We ran r²SCAN on V_O + N near the interface of a-Al2O3 on a-In3GaZn2O8 (0.4 Å into the a-Al2O3 from interface 1) (remark: one site in one model; shallow levels aren't counted) and found that its equilibrium charge state for EF = E_VBM of a-In3GaZn2O8 is 2 e and its equilibrium charge state at EF = EC in a-In3GaZn2O8 is -1 e. When an isolated Se⁰–I⁰ atom pair (lowest electronic state located, positive if the negative end points away from I) is calculated with scalar-relativistic r2SCAN, the dipole moment at R = 1.3 Å is 0.10 D, the dipole moment at R = 1.4 Å is 0.25 D, the dipole moment at R = 1.5 Å is 0.43 D, the dipole moment at R = 1.6 Å is 0.62 D, the dipole moment at R = 1.8 Å is 0.90 D and the dipole moment at R = 2 Å is 0.99 D. We ran RPBE-D3//r2SCAN+rVV10 on SiMe3(NMe2) adsorbed on bare GaN(10-10) (coverage 1.01 per nm², intact) (remark: not checked against measurements; at best metastable, as a reacted form is lower in r2SCAN+rVV10) and found that its electronic adsorption energy ΔE_ads, exothermic negative is -1.54 eV. When a 3-layer stack of BN in Ab Bc Cb stacking (stacking notation starts at the bottom, capitals mark anions) is calculated with rev-vdW-DF2 with spin-orbit coupling (remark: not checked against measurements), the average electrostatic potential at the atoms of layer 2 relative to those of layer 1 (layers numbered from the bottom) is 159.0 mV and the average electrostatic potential at the atoms of layer 3 relative to those of layer 2 (layers numbered from the bottom) is -22.6 mV. We ran HSE06 ΔSCF on r2SCAN+rVV10 geometries on a surface Hf atom (bonded to 5 O; 0.8 Å below the surface's top heavy atom) of clean amorphous HfO2 surface (remark: its lab check passed, but had no case like this; one small patch, and a learned potential made the glass; less sure for a transition metal in a compound) and found that its XPS chemical shift of Hf 4f7/2 from the substrate component is -0.50 eV. When a pair made of fluorine incorporated on the oxygen sublattice and interstitial fluorine in α-quartz silicon(IV) oxide (-1 charge state, S = 1/2, symmetry close to C1) is calculated with PBEsol on HSE06 geometries (remark: this charge is never the stable one), the total spin population on the F atoms is 0.17 electrons, the total spin population on the O atoms is 0.24 electrons and the total spin population on the Si atoms is 0.60 electrons. We ran HSE06 on an O atom (bonded to 1 H at 0.97 Å, 1 Zn at 2.14 Å and 2 In at 2.24 to 2.34 Å; bonded to the added H; 2.3 Å into the amorphous InGaZnO4 from the interface) at a Ga vacancy with added H (charge +1; spin moment 1 μB; 2.8 Å into the amorphous InGaZnO4 from the interface) in a stack of amorphous SiO2 film on amorphous InGaZnO4 (remark: one small model of the interface; includes a wider rearrangement of the stack) and found that its O IAO charge (ground state) is -0.86 e. We ran rev-vdW-DF2 on NH3 adsorbed on the Mo/N-terminated (001) surface of β-Mo2N (remark: this method missed its lab check; the program warned about an electronic state) and found that its adsorbate binding energy (negative = attractive) is -1.28 eV. When an O atom (bonded to 2 In, 1 Ga and 1 Zn; 3.30 Å from the defect) at interstitial H (charge -1; as a hydroxyl; nearest metals Ga at 2.3 Å, In at 2.4 Å, In at 2.6 Å, Zn at 2.7 Å and In at 2.9 Å) in amorphous In-Ga-Zn-O (In:Ga:Zn = 2:1:2) is calculated with r²SCAN (remark: such values missed their lab check; a learned potential made the glass; metals trap two of the electrons, and in HSE06 such forms are almost never as stable as charge +1), the C_Q (e²qQ/h) of ¹⁷O is -2.04 MHz and the quadrupolar asymmetry parameter ηQ is 0.55. When a single Mo atom adsorbed on a pseudomorphic Rh bilayer on Ir(111) is calculated with transition-state theory on PBEsol (remark: not checked against measurements; the added element's arrangement is assumed), the adatom hop rate per path along the easy diffusion direction at 25 °C is 5700 s⁻¹, the adatom hop rate per path along the easy diffusion direction at 100 °C is 330000 s⁻¹, the adatom hop rate per path along the easy diffusion direction at 250 °C is 3.4e+07 s⁻¹ and the adatom hop rate per path along the easy diffusion direction at 400 °C is 4.5e+08 s⁻¹. We ran r2SCAN+rVV10 on polar orthorhombic (Pca21) Hf0.5Zr0.5O2 with Al on 6.25% of the cation sites and compensating vacancies on 1.56% of the O sites ((111) film, -1% biaxial strain, Hf15Zr15Al2O63 SQS cell, homogeneous polarization switching via Pbcm with O crossing the cation planes) (remark: this method missed its lab check; real films switch at far lower fields) and found that its intrinsic coercive field for forward switching, from the steepest slope of the energy path is 17.4 MV/cm and its intrinsic coercive field for backward switching, from the steepest slope of the energy path is 14.8 MV/cm. We ran LAK ΔSCF on r2SCAN geometries on an O atom (neighbours Ga at 1.88 Å (which has 4 O), Zn at 1.91 Å (5 O), In at 2.06 Å (5 O); 2.45 Å from the defect) at an O vacancy holding one H (charge -1; as H on metal; the missing O was bonded to 1 In, 1 Ga and 2 Zn; nearest metals Zn at 1.9 Å, Ga at 1.9 Å, In at 2.3 Å, Zn at 2.4 Å and Ga at 3.5 Å) in InGaZnO4 (amorphous, low density, 5.53 g/cm³) (remark: not checked against measurements; a learned potential made the glass; it may ionize in a larger cell; metals trap two of the electrons, and in HSE06 such forms are almost never as stable as charge +1; without the cell's charged background, about 0.2 eV higher per unit of positive charge) and found that its O 1s core-level binding energy shift relative to the O average in the defect-free film is -0.49 eV. When the etch step (*Ge)2(*GeH)SiH + HCl(g) → (*Ge)2SiHCl + *GeH2 (HCl breaking the Si-Ge dimer bond; Ge in place of three of the site's Si neighbours) on (2×1) Si(100) with H on every dimer atom, one each (surface unit cell of 1.18 nm²) is calculated with rev-vdW-DF2//r2SCAN+rVV10 (remark: not checked against measurements), the adsorption energy before reaction (negative if bound) is -0.12 eV and the energy of reaction, separated reactants to product is -0.77 eV. We ran r²SCAN on a Zn atom (bonded to 4 O; 2.62 Å from the defect) at an O vacancy holding one H (charge -1; as H on metal; the missing O was bonded to 2 Ga and 2 Zn; nearest metals Ga at 1.8 Å, Zn at 2.6 Å, Zn at 2.8 Å, Zn at 3.3 Å and Zn at 3.4 Å) in amorphous GaZnO_x (Ga/Zn = 1/2) (remark: not checked against measurements; a learned potential made the glass; metals trap two of the electrons, and in HSE06 such forms are almost never as stable as charge +1; includes a lasting rearrangement of the glass; without the cell's charged background, about 0.2 eV higher per unit of positive charge; with the core hole its sign may differ) and found that its Zn 1s XPS binding energy shift (initial-state approximation) referenced to the mean of all Zn sites in the defect-free film is 0.10 eV and its ΔEB(Zn 1s, initial state) with respect to the same site in the defect-free cell is 0.14 eV. When the gas-phase dissociative ionization e⁻ + Si(O)MeF → SiOF⁺ + CH3 + 2 e⁻ is calculated with ωB97M-V//ωB97X-D3(BJ) (remark: not checked against measurements), the reaction threshold energy from thermochemistry at 0 K is 13.88 eV. We ran rev-vdW-DF2//PBE0-D3(BJ) on the gas-phase reaction cyclo[CH(SiH3)CHCHCHCH] → cyclo[C(SiH3)CHCHCHCH] + H (remark: not checked against measurements) and found that its molar enthalpy of reaction at 298 K is 350.3 kJ mol⁻¹. When a pair made of nitrogen incorporated on the oxygen sublattice and interstitial fluorine in bixbyite diindium trioxide in Ia-3, #206 (charge -1, spin 1/2, about C1 symmetry, nucleus: N with 3 In at 2.13 to 2.19 Å, part of the defect and with the most spin) is calculated with PBEsol on HSE06 geometries (remark: a lower, rearranged state exists), the isotropic hyperfine parameter A_iso of ¹⁴N is 19.8 MHz, the dipolar hyperfine coupling T of ¹⁴N (A∥ = A_iso + 2T) is 32.3 MHz, the ¹⁴N quadrupole coupling constant e²qQ/h is 4.53 MHz and the ∫(ρ↑ − ρ↓) dV over the atom's Voronoi cell is 0.749 electrons. When polar orthorhombic (Pca21) HfO2 with Ca on 6.25% of the cation sites and compensating vacancies on 3.12% of the O sites ((111) film, in-plane biaxial strain 0%, a single quasi-random Hf30Ca2O62 configuration) is calculated with PBEsol (remark: not checked against measurements), the mean strain-clamped static permittivity, electronic plus ionic is 22.0, the ε⊥ (static, normal to the film plane, fixed strain) is 22.5, the mean high-frequency relative permittivity is 5.00, the ε11^S (static, a = long axis) is 19.9, the static dielectric tensor component ε22 at constant strain is 23.1 and the static relative permittivity εr along the polar c-axis at constant strain is 23.0. When the second transition state in the aqueous oxidation of the Si-H bond of Si(OH)3-H by peracetic acid (3 further explicit waters, etchant at 1 mol/L, multistep oxidation; at this point: 2 H transfers) is calculated with ωB97M-V/SMD//B3LYP-D4, the Wiberg bond index (WBI) for the Si-H bond to the departing group is 0.80, the partial charge on the central Si from IAO population analysis is 1.62 e and the IAO-derived partial atomic charge on the H being displaced is -0.24 e. When the gas-phase abstraction Ru(dmbd)(CO)3 + H → Ru(CH3C(CH2)C(CH2)CH2)(CO)3 + H2 (dmbd: 2,3-dimethylbutadiene) is calculated with ωB97X-D3(BJ), the r(C–H) of the reacting bond in the first reactant is 1.10 Å, the Mayer bond order in reactant 1 of the C–H bond involved in the reaction is 0.96, the Hirshfeld charge of Ru in the first reactant is 0.29 e and the Hirshfeld atomic charge of the carbon at the reaction centre in the first reactant is -0.11 e. We ran ωB97M-V//ωB97X-D3(BJ) on formation of the H⁺ fragment ion from gaseous Si2H5Cl⁺ by neutral loss of SiH3SiHCl (parent molecule: chlorodisilane) (remark: not checked against measurements) and found that its reaction energy for dissociation at 0 K is 7.67 eV. When Mo replacing Si at the (112)[1-10] STGB in C11b MoSi2 (on an Si site 2.8 Å from the boundary plane, one antisite atom per 0.82 nm²) is calculated with r²SCAN (remark: not checked against measurements), the E_seg relative to a substitutional site in bulk MoSi2 (negative if bound) is -1.33 eV. We ran PBEsol on Cu (copper) in Fm-3m, #225 (compressive loading in the [110] direction, uniaxial stress state) and found that its compressive true stress σ_true at 0.8% compressive strain is 1.41 GPa, its compressive true stress σ_true at 2% compressive strain is 3.89 GPa, its compressive true stress σ_true at 4% compressive strain is 9.16 GPa and its compressive true stress σ_true at 6% compressive strain is 15.9 GPa. We ran r2SCAN+rVV10//rev-vdW-DF2 on the reaction CHC* → C2* + H* on Ru(0001) precovered with 5.9 N per nm² (1.02 nm² cell) (remark: not checked against measurements; the layer rearranges into a higher form than its reference, and a lower one may exist) and found that its reaction energy at infinite separation of the adsorbed species is 0.65 eV.